Computed values

amorphous Ga2O3, Ga atom (bonded to 5 O; 2.29 Å from the defect) at an O vacancy (charge 0; the missing O was bonded to 4 Ga; nearest metals Ga at 2.0 Å, Ga at 2.1 Å, Ga at 2.3 Å, Ga at 2.3 Å and Ga at 3.1 Å)
functional: DFT-r2SCAN
remark: not checked against measurements; a learned potential made the glass; with the core hole its sign may differ
initial-state contribution to the Ga 1s binding energy shift from the average over Ga atoms in the defect-free film: -0.28 eV
initial-state Ga 1s core-level binding energy shift relative to the same atom in the defect-free structure: -0.22 eV

non-crystalline In-Ga oxide of metal composition In:Ga = 1:1, Ga atom (bonded to 4 O; 3.76 Å from the defect) at interstitial H (charge -1; as a hydroxyl; nearest metals Ga at 2.3 Å, In at 2.6 Å, In at 2.7 Å, Ga at 2.7 Å and Ga at 2.7 Å)
functional: DFT-r2SCAN
remark: not checked against measurements; a learned potential made the glass; metals trap two of the electrons, and in HSE06 such forms are almost never as stable as charge +1; includes a lasting rearrangement of the glass; without the cell's charged background, about 0.2 eV higher per unit of positive charge; with the core hole its sign may differ
initial-state contribution to the Ga 1s binding energy shift from the average over Ga atoms in the defect-free film: 0.06 eV
initial-state Ga 1s core-level binding energy shift relative to the same atom in the defect-free structure: 0.04 eV

amorphous indium gallium zinc oxide with an atomic ratio of In:Ga:Zn = 3:1:1, Ga atom (bonded to 4 O; 2.70 Å from the defect) at interstitial H (charge -1; as a hydroxyl; nearest metals Zn at 2.5 Å, Ga at 2.7 Å, In at 2.7 Å, Zn at 2.7 Å and In at 2.9 Å)
functional: DFT-r2SCAN
remark: not checked against measurements; a learned potential made the glass; it may ionize in a larger cell; metals trap two of the electrons, and in HSE06 such forms are almost never as stable as charge +1; without the cell's charged background, about 0.2 eV higher per unit of positive charge; with the core hole its sign may differ
initial-state contribution to the Ga 1s binding energy shift from the average over Ga atoms in the defect-free film: 0.01 eV
initial-state Ga 1s core-level binding energy shift relative to the same atom in the defect-free structure: 0.18 eV

non-crystalline In-Ga oxide of metal composition In:Ga = 1:5, Ga atom (bonded to 4 O; 3.08 Å from the defect) at an O vacancy (charge +2; the missing O was bonded to 4 Ga; nearest metals Ga at 2.1 Å, Ga at 2.3 Å, Ga at 2.4 Å, Ga at 2.7 Å and Ga at 3.1 Å)
functional: DFT-r2SCAN
remark: not checked against measurements; a learned potential made the glass; includes a lasting rearrangement of the glass; without the cell's charged background, about 0.2 eV higher per unit of positive charge; with the core hole its sign may differ
initial-state contribution to the Ga 1s binding energy shift from the average over Ga atoms in the defect-free film: -0.22 eV
initial-state Ga 1s core-level binding energy shift relative to the same atom in the defect-free structure: -0.01 eV

amorphous indium gallium zinc oxide with an atomic ratio of In:Ga:Zn = 2:1:2, Ga atom (bonded to 4 O; 3.58 Å from the defect) at interstitial H (charge -1; as a hydroxyl; nearest metals Zn at 2.6 Å, Zn at 2.7 Å, In at 2.7 Å, Ga at 3.0 Å and Zn at 3.2 Å)
functional: DFT-r2SCAN
remark: not checked against measurements; a learned potential made the glass; it may ionize in a larger cell; metals trap two of the electrons, and in HSE06 such forms are almost never as stable as charge +1; includes a lasting rearrangement of the glass; without the cell's charged background, about 0.2 eV higher per unit of positive charge; with the core hole its sign may differ
initial-state contribution to the Ga 1s binding energy shift from the average over Ga atoms in the defect-free film: 0.01 eV
initial-state Ga 1s core-level binding energy shift relative to the same atom in the defect-free structure: 0.03 eV

amorphous Ga-Zn oxide (Ga:Zn = 1:2), Ga atom (bonded to 4 O; 3.41 Å from the defect) at an O vacancy holding two H (charge 0; as two H on metals; the missing O was bonded to 1 Ga and 3 Zn; nearest metals Ga at 1.8 Å, Zn at 2.1 Å, Zn at 2.2 Å, Zn at 3.1 Å and Zn at 3.2 Å)
functional: DFT-r2SCAN
remark: not checked against measurements; a learned potential made the glass; includes a lasting rearrangement of the glass; with the core hole its sign may differ
initial-state contribution to the Ga 1s binding energy shift from the average over Ga atoms in the defect-free film: -0.04 eV
initial-state Ga 1s core-level binding energy shift relative to the same atom in the defect-free structure: 0.16 eV

amorphous indium gallium zinc oxide with an atomic ratio of In:Ga:Zn = 3:2:1, Ga atom (bonded to 5 O; to 4 O without the defect; 2.98 Å from the defect) at interstitial H (charge -1; as a hydroxyl; nearest metals Ga at 2.4 Å, In at 2.7 Å, Ga at 2.8 Å, Ga at 3.0 Å and Ga at 3.0 Å)
functional: DFT-r2SCAN
remark: not checked against measurements; a learned potential made the glass; metals trap two of the electrons, and in HSE06 such forms are almost never as stable as charge +1; without the cell's charged background, about 0.2 eV higher per unit of positive charge; with the core hole its sign may differ
initial-state contribution to the Ga 1s binding energy shift from the average over Ga atoms in the defect-free film: 0.04 eV
initial-state Ga 1s core-level binding energy shift relative to the same atom in the defect-free structure: -0.23 eV

amorphous-phase InGaZnO4, Ga atom (with a share of the trapped electrons; neighbours O at 1.89, 1.92 and 2.00 Å; nearest metal Zn at 2.60 Å; 1.37 Å from the defect) at an O vacancy holding one H (charge -1; as H on metal; the missing O was bonded to 2 Ga and 1 Zn; nearest metals Ga at 1.4 Å, Zn at 1.9 Å, Ga at 2.3 Å, Ga at 3.0 Å and Zn at 3.4 Å)
functional: DFT-r2SCAN
remark: not checked against measurements; a learned potential made the glass; it may ionize in a larger cell; metals trap two of the electrons, and in HSE06 such forms are almost never as stable as charge +1; without the cell's charged background, about 0.2 eV higher per unit of positive charge; with the core hole its sign may differ
initial-state contribution to the Ga 1s binding energy shift from the average over Ga atoms in the defect-free film: -0.38 eV
initial-state Ga 1s core-level binding energy shift relative to the same atom in the defect-free structure: -0.27 eV

non-crystalline Ga-Zn oxide of metal composition Ga:Zn = 5:1, Ga atom (bonded to 4 O; 3.90 Å from the defect) at interstitial H (charge +1; as a hydroxyl; nearest metals Ga at 2.3 Å, Ga at 2.8 Å, Ga at 2.9 Å, Zn at 2.9 Å and Ga at 3.1 Å)
functional: DFT-r2SCAN
remark: not checked against measurements; a learned potential made the glass; without the cell's charged background, about 0.2 eV higher per unit of positive charge; with the core hole its sign may differ
initial-state contribution to the Ga 1s binding energy shift from the average over Ga atoms in the defect-free film: -0.24 eV
initial-state Ga 1s core-level binding energy shift relative to the same atom in the defect-free structure: -0.09 eV

amorphous In-Ga-Zn oxide (In:Ga:Zn = 2:3:1), Ga atom (bonded to 4 O; to 5 O without the defect; 2.43 Å from the defect) at an O vacancy holding one H (charge +1; as H on metal; the missing O was bonded to 2 In and 2 Ga; nearest metals In at 2.1 Å, Ga at 2.2 Å, Ga at 2.4 Å, In at 2.5 Å and Zn at 2.9 Å)
functional: DFT-r2SCAN
remark: not checked against measurements; a learned potential made the glass; without the cell's charged background, about 0.2 eV higher per unit of positive charge; with the core hole its sign may differ
initial-state contribution to the Ga 1s binding energy shift from the average over Ga atoms in the defect-free film: -0.05 eV
initial-state Ga 1s core-level binding energy shift relative to the same atom in the defect-free structure: -0.17 eV

non-crystalline Ga-Zn oxide of metal composition Ga:Zn = 1:1, Ga atom (bonded to 4 O; 3.79 Å from the defect) at an O vacancy (charge 0; the missing O was bonded to 1 Ga and 2 Zn; nearest metals Ga at 1.5 Å, Zn at 1.6 Å, Zn at 1.8 Å, Zn at 2.9 Å and Zn at 3.8 Å)
functional: DFT-r2SCAN
remark: not checked against measurements; a learned potential made the glass; with the core hole its sign may differ
initial-state contribution to the Ga 1s binding energy shift from the average over Ga atoms in the defect-free film: 0.21 eV
initial-state Ga 1s core-level binding energy shift relative to the same atom in the defect-free structure: -0.03 eV

amorphous indium gallium zinc oxide with an atomic ratio of In:Ga:Zn = 1:4:1, Ga atom (bonded to 5 O; 3.70 Å from the defect) at an O vacancy with one H 3.1 Å away (charge -1; as H on metal; the missing O was bonded to 3 Ga; the metals nearest to the vacant site are Ga at 1.6 Å, Ga at 2.3 Å, Ga at 2.6 Å, Ga at 3.0 Å and Zn at 3.2 Å)
functional: DFT-r2SCAN
remark: not checked against measurements; a learned potential made the glass; it may ionize in a larger cell; metals trap two of the electrons, and in HSE06 such forms are almost never as stable as charge +1; includes a lasting rearrangement of the glass; without the cell's charged background, about 0.2 eV higher per unit of positive charge; with the core hole its sign may differ
initial-state contribution to the Ga 1s binding energy shift from the average over Ga atoms in the defect-free film: -0.20 eV
initial-state Ga 1s core-level binding energy shift relative to the same atom in the defect-free structure: 0.05 eV

amorphous In-Ga-Zn oxide (In:Ga:Zn = 1:2:1), Ga atom (bonded to 4 O; 3.32 Å from the defect) at interstitial H (charge +1; as a hydroxyl; nearest metals Ga at 2.4 Å, Zn at 2.6 Å, Ga at 2.7 Å, Ga at 3.3 Å and In at 3.4 Å)
functional: DFT-r2SCAN
remark: not checked against measurements; a learned potential made the glass; without the cell's charged background, about 0.2 eV higher per unit of positive charge; with the core hole its sign may differ
initial-state contribution to the Ga 1s binding energy shift from the average over Ga atoms in the defect-free film: -0.18 eV
initial-state Ga 1s core-level binding energy shift relative to the same atom in the defect-free structure: 0.04 eV

non-crystalline Ga-Zn oxide of metal composition Ga:Zn = 2:1, Ga atom (bonded to 4 O; 3.59 Å from the defect) at an O vacancy holding one H (charge +1; as H on metal; the missing O was bonded to 2 Ga and 1 Zn; nearest metals Ga at 1.6 Å, Zn at 2.4 Å, Ga at 2.4 Å, Ga at 3.1 Å and Ga at 3.1 Å)
functional: DFT-r2SCAN
remark: not checked against measurements; a learned potential made the glass; without the cell's charged background, about 0.2 eV higher per unit of positive charge; with the core hole its sign may differ
initial-state contribution to the Ga 1s binding energy shift from the average over Ga atoms in the defect-free film: -0.20 eV
initial-state Ga 1s core-level binding energy shift relative to the same atom in the defect-free structure: -0.06 eV

non-crystalline In-Ga oxide of metal composition In:Ga = 1:2, Ga atom (bonded to 4 O; 3.67 Å from the defect) at interstitial H (charge -1; as H on metal; nearest metals Ga at 1.5 Å, Ga at 2.8 Å, Ga at 3.0 Å, Ga at 3.3 Å and In at 3.4 Å)
functional: DFT-r2SCAN
remark: not checked against measurements; a learned potential made the glass; usually not the lowest form at this charge; without the cell's charged background, about 0.2 eV higher per unit of positive charge; with the core hole its sign may differ
initial-state contribution to the Ga 1s binding energy shift from the average over Ga atoms in the defect-free film: -0.11 eV
initial-state Ga 1s core-level binding energy shift relative to the same atom in the defect-free structure: 0.01 eV

amorphous indium gallium zinc oxide with an atomic ratio of In:Ga:Zn = 1:3:2, Ga atom (bonded to 4 O; 2.53 Å from the defect) at interstitial H (charge +1; as a hydroxyl; nearest metals Ga at 2.4 Å, Ga at 2.5 Å, Ga at 2.5 Å, Zn at 2.6 Å and In at 3.1 Å)
functional: DFT-r2SCAN
remark: not checked against measurements; a learned potential made the glass; without the cell's charged background, about 0.2 eV higher per unit of positive charge; with the core hole its sign may differ
initial-state contribution to the Ga 1s binding energy shift from the average over Ga atoms in the defect-free film: 0.18 eV
initial-state Ga 1s core-level binding energy shift relative to the same atom in the defect-free structure: 0.35 eV

non-crystalline In-Ga oxide of metal composition In:Ga = 3:1, Ga atom (bonded to 5 O; 3.78 Å from the defect) at interstitial H (charge +1; as a hydroxyl; nearest metals Ga at 2.4 Å, In at 2.6 Å, In at 2.7 Å, In at 3.4 Å and In at 3.6 Å)
functional: DFT-r2SCAN
remark: not checked against measurements; a learned potential made the glass; without the cell's charged background, about 0.2 eV higher per unit of positive charge; with the core hole its sign may differ
initial-state contribution to the Ga 1s binding energy shift from the average over Ga atoms in the defect-free film: 0.23 eV
initial-state Ga 1s core-level binding energy shift relative to the same atom in the defect-free structure: 0.02 eV

amorphous indium gallium zinc oxide with an atomic ratio of In:Ga:Zn = 5:1:3, Ga atom (neighbours O at 1.88, 1.93, 1.97, 2.00, 2.02 and 2.22 Å; nearest metal Ga at 2.96 Å), defect-free, melt-quenched sample 6
functional: DFT-r2SCAN
remark: not checked against measurements; a learned potential made the glass
initial-state contribution to the Ga 1s binding energy shift from the average over Ga atoms in the defect-free film: -0.20 eV